Simulation summary

orthorhombic ordered InTe0.5S2.5 (space group No. 62), carriers: electrons by HSE06 with spin-orbit coupling where it matters, at 300 K → n-type DOS effective mass md* at the HSE06 level 1.29 m_e
(111)-oriented triclinic Rb3As4OBr4Cl2F7 surface (space group No. 1) by r²SCAN (remark: perhaps lowered by a distortion) → surface energy σ 0.1 J m⁻²
hexagonal NbMgB4 (space group No. 191) by r²SCAN → enthalpy of formation -0.5 eV/atom
half-Heusler CoZrAs by HSE → calculated min. direct gap 2.64 eV
(201)-oriented tetragonal ThS2 surface (space group No. 129), same orientation, cut at a different position by r2SCAN+rVV10 → surface energy σ 0.6 J m⁻²
Sn2IrO6 (space group P42/mnm) by HSE → calculated min. direct gap 1.71 eV, density 8.38 g/cm^3, decomposition energy ΔEd (compound minus competing phases) 37 meV atom⁻¹
trigonal Bi2Mg2Ba (space group No. 164), temperature: 300 by r²SCAN → c-axis phonon thermal conductivity κph at room temperature (Boltzmann transport equation, r²SCAN meta-GGA) 6.30 W/m·K
Zn2TeS (space group Cm) by r²SCAN → V/N 24 Å³/atom